formula  symmetry  system  theory  remark  result
the reaction CH3CH(CH3)CH2C(CH3)CH3* → CH3CH(CH3)CHC(CH3)CH3* + H* on Ru(0001)  -  -  RPBE//rev-vdW-DF2  -  forward activation barrier from the adsorbed reactant 0.25 eV
cubic InP (indium(III) phosphide)  F-43m  under a constant hydrostatic pressure of 8 GPa, in tension along [100], other stresses relaxed, stress and strain counted from the hydrostatic state  r2SCAN  past the first instability in r2SCAN  strain enthalpy at 33.8% tensile strain 580.1 meV/atom; strain enthalpy at 35% tensile strain 613.8 meV/atom
single Au adatom on bare α-quartz SiO2(0001), closed by siloxane bridges  -  -  transition-state theory on rev-vdW-DF2  the same calculation in r2SCAN+rVV10 missed its lab check on barriers; the prefactor is assumed, and may be tenfold off; only a scale, as the barrier is under 3 kT  single-path hopping rate in the second most favorable direction at 25 °C 1.8e+12 s⁻¹; single-path hopping rate in the second most favorable direction at 100 °C 2.9e+12 s⁻¹; single-path hopping rate in the second most favorable direction at 250 °C 5.4e+12 s⁻¹; single-path hopping rate in the second most favorable direction at 400 °C 8.1e+12 s⁻¹
monoclinic (P21/c) HfO2 with Ca on 3.12% of the cation sites and compensating vacancies on 1.56% of the O sites  -  clamped to the polar phase's (001) plane at +2% biaxial strain, in its own lowest orientation, one quasi-random Hf31CaO63 cell  r2SCAN  not checked against measurements  shortest cell edge in the pseudocubic setting 5.134 Å; pseudocubic lattice parameter bpc, with apc ≤ bpc ≤ cpc 5.139 Å; max(apc, bpc, cpc) 5.356 Å
gaseous GeH2(thf)  -  name: dihydrido(tetrahydrofuran)germanium  ωB97M-V//ωB97X-D3(BJ)  -  Ge 4p weight in the hole orbital created by vertical ionization 58 %; Ge 4s weight in the hole orbital created by vertical ionization 21 %; H 1s weight in the hole orbital created by vertical ionization 17 %; √⟨r²⟩ of the orbital emptied upon vertical ionization 1.7 Å
fluorine-assisted abstraction NH₃* + F* → NH₂* + HF* on Mo(321) precovered with 7.2 F per nm²  -  1.11 nm² cell  harmonic transition-state theory on optB88-vdW//rev-vdW-DF2  the same calculation in rev-vdW-DF2 missed its lab check on clean surfaces' barriers  200 °C forward rate constant per site at unit coverages, log10(k/s⁻¹) -1.5; 300 °C forward rate constant per site at unit coverages, log10(k/s⁻¹) 0.9; 400 °C forward rate constant per site at unit coverages, log10(k/s⁻¹) 2.6
clean (0001) surface of cobalt  -  reaction Ru(tmm)(CO)3 → C7H5O3Ru* + H* (by C-H scission; Ru(tmm)(CO)3 = tricarbonyl(trimethylenemethane)ruthenium) at a full inhibitor layer of acetic acid (bound by AcOH → C2H3O2* + ½ H2; 6.8 per nm²), less one molecule per cell,, 1.47 nm² cell  rev-vdW-DF2//r2SCAN+rVV10  not checked against measurements; an unconfirmed saddle; the inhibitors move aside, over an unknown barrier; the top may be a constrained point on the way into the layer  ΔETS (vs. separated reactants) 1.13 eV; activation energy Ea referenced to the adsorbed state 1.73 eV; ΔE‡ shift of the TS level by the inhibitor (inhibited − uninhibited, best site on each) 3.32 eV
a-In₂O₃  -  O atom (bonded to 4 In; 2.66 Å from the defect) at interstitial H (charge -1; as H on metal; nearest metals In at 1.9 Å, In at 2.0 Å, In at 2.9 Å, In at 3.0 Å and In at 3.2 Å)  r2SCAN  not checked against measurements; a learned potential made the glass; usually not the lowest form at this charge; without the cell's charged background, about 0.2 eV higher per unit of positive charge; with the core hole its sign may differ  O 1s binding energy shift without final-state effects, relative to the O average in the defect-free film 0.01 eV; initial-state chemical shift of the O 1s XPS binding energy from the same atom's defect-free value 0.10 eV
transition structure for gas-phase silyl-group transfer between TiI₄ and SiH₂Cl₂ to form Ti(SiHCl₂)I₃ and HI  -  singlet path  ωB97X-D3(BJ)  -  forming H–I bond length 1.65 Å; Mayer bond order of the developing hydrogen–iodine bond 0.77
Si–Si bond cleavage by aqueous HF₂⁻ at the (111)-like SiH-Si corner site of the H-terminated Si10 cage cluster  -  3 further explicit waters, etchant at 1 mol/L, associative path  LC-ωPBE-D3(BJ)/SMD//B3LYP-D4  this method missed its lab check; the change with temperature is unreliable; a lower path may exist  log10 of the per-bond transition state theory rate in s⁻¹ at 80 °C in 1 M etchant -8.9
gaseous SCl3⁺  -  singlet, cation of: sulfur trichloride  ωB97X-D3(BJ)  -  zero-point energy correction 0.152 eV
second intermediate in the aqueous cleavage of the Si-O bond of Si(OH)3-OAs(OH)2 (a cluster model of arsenic-doped oxide) by water  -  3 further explicit waters, in pure water, associative path; at this point: adduct  ωB97M-V/SMD//B3LYP-D4  -  Wiberg bond index of the Si–O bond to the leaving group 0.55; central Si atomic charge (IAO) 1.84 e; IAO charge on the leaving O -0.96 e
pristine copper (111) substrate  -  surface Cu atom (bonded to 9 Cu, and to F of the adsorbate; 0.1 Å above the adsorbate-free surface's top heavy atom; one of 3 alike) beside intact adsorbed GeF4, coverage 1.14 per nm²  r2SCAN on r2SCAN+rVV10 geometries  at best metastable, as a reacted form is lower  Bader charge on Cu in the ground state 0.22 e; Q_Bader of Cu (final state, incl. core-hole charge) 0.72 e
t-ZrO₂:Sr (P42/nmc) with 3.12% Sr on the cation sublattice and 1.56% charge-compensating V_O on the O sublattice  -  clamped to the polar phase's (001) plane at +1% biaxial strain, in its own lowest orientation, one quasi-random Zr31SrO63 cell  r2SCAN+rVV10  this method missed its lab check; the tetragonal cell is distorted, and is tetragonal only on average; linear only in small fields; functionals disagree widely  direction-averaged clamped-strain static permittivity 63.7; out-of-plane static dielectric constant (constant strain, c axis in plane) 51.0; smallest principal component of the clamped static dielectric tensor 19.9; intermediate principal low-frequency dielectric constant at constant strain, ionic plus electronic 48.7; largest principal low-frequency dielectric constant, clamped (fixed strain) 122.5
Si (elemental silicon)  -  N–Sn complex (Nᵢ–Sn_Si), charge 0, spin 1/2, about Cs symmetry, nucleus: Sn with 4 Si at 2.55 to 2.64 Å, part of the defect, 3.22 Å from the atom with the most spin  DD-PBE0 on HSE06 geometries  sensitive to the k-mesh; the isotropic part lacks core polarization  a_iso(¹¹⁹Sn) -598 MHz; anisotropic part (A∥ − a)/2 of the ¹¹⁹Sn hyperfine interaction 20.4 MHz
gas-phase protolysis Ni(tmeda)Cl2 + HI → Ni(tmeda)ClI + HCl  -  tmeda: tetramethylethylenediamine  r2SCAN-D4//ωB97X-D3(BJ)  the same calculation in ωB97M-V missed its lab check on activation energies; the saddle lies below the separated products  TS enthalpy relative to isolated reactants (triplet surface, T = 298 K) -24.7 kJ mol⁻¹
beta-trisilicon tetranitride  P6₃/m  O–Ge complex (Oᵢ–Ge_Si), charge -1, spin 1/2, about C1 symmetry, nucleus: Si with 1 O at 1.76 Å and 4 N at 1.77 to 1.90 Å, 1.76 Å from the atom with the most spin  HSE06  this charge is never the stable one; the isotropic part lacks core polarization  Fermi-contact hyperfine coupling a for silicon-29 29.1 MHz; ²⁹Si anisotropic hyperfine parameter b (with A∥ = a + 2b) -0.56 MHz
non-crystalline InGaZnO₄ formed by cooling at 3 kelvin per picosecond  -  Zn atom (bonded to 4 O at 1.94 to 2.09 Å), defect-free, quenched sample 4  LAK on r2SCAN geometries  such values missed their lab check; a learned potential made the glass  ⁶⁷Zn quadrupolar coupling constant C_Q 31.6 MHz
180° domain wall on the (11-20) plane in wurtzite Ga₀.₅₀₀Sc₀.₅₀₀N  -  the armchair inversion boundary, one random arrangement of 240 sites  r2SCAN+rVV10  not checked against measurements  domain wall energy 191 mJ/m²; mean energy barrier for one-step propagation of a planar domain wall 102 mJ/m²
the reaction TiBr4* + SiCl3* → TiBr3* + SiBrCl3* on Si/Ti-terminated C54-TiSi2(131) (axes a < b < c)  -  -  harmonic transition-state theory on RPBE//rev-vdW-DF2  close to its periodic image, so may depend on the cell's size; further bonds break past the saddle  200 °C forward rate constant per site at unit coverages, log10(k/s⁻¹) -2.2; 300 °C forward rate constant per site at unit coverages, log10(k/s⁻¹) 0.4; 400 °C forward rate constant per site at unit coverages, log10(k/s⁻¹) 2.1; log10 of the reverse rate coefficient in s⁻¹ per surface site at 300 °C, for unit coverages of the reacting species 8.3
AlN (aluminium nitride)  -  Pᵢ diffusion, path: the lowest for long-range travel, charge -1  r2SCAN  not checked against measurements  activation energy for migration 1.45 eV; pressure derivative of the migration barrier, dE_m/dP 0.5 Å^3; ∂Em/∂ε_biax in the (001) plane, tensile strain positive -68 meV/%; lowest (signed) strain coefficient of the migration energy among orientations, under uniaxial tension along [100] -76 meV/%; maximum strain derivative of the migration barrier over orientations, uniaxial stress along [100] (tensile strain positive) 80 meV/%
cubic ZnTe (zinc telluride)  F-43m  Mn_Zn at the (111) intrinsic stacking fault, charge 0  r2SCAN  -  QTAIM charge of Mn in the site adjacent to the fault plane 0.97 e; nearest-neighbour distance of Mn at the site closest to the fault plane 2.717 Å; net atomic charge of Mn from Bader analysis, far from the fault 0.97 e; shortest bond length of Mn in the bulk-like region away from the fault 2.711 Å; defect relaxation volume away from the fault, in the bulk-like region 6.1 Å^3
(010)-oriented β-Ga₂O₃ with a hydroxylated surface (terminal OH: 5.8 × 10¹⁴ cm⁻², bridging OH: 5.8 × 10¹⁴ cm⁻²)  -  Hf atom (in Cl3Hf; bonded to 3 Cl, and to 3 O of the surface) of the adsorbed product of the step O-H* + HfCl4 → O-HfCl3* + HCl, coverage 0.73 per nm²  PBEsol ΔSCF on r2SCAN+rVV10 geometries  not checked against measurements; the product may have lower forms; less sure for a transition metal in a compound  Hf 4f7/2 CLS relative to Hf coordinated to 4 Cl in an isolated HfCl₄ molecule -1.99 eV
an SnS-type monolayer of GeSe  -  at +2% strain along the zigzag axis with the other axis held, uniform polarization reversal at fixed lattice  HSE06 on r2SCAN+rVV10 geometries  not checked against measurements; not at this method's own saddle  energy barrier for polarization reversal 349.64 meV per 4-atom cell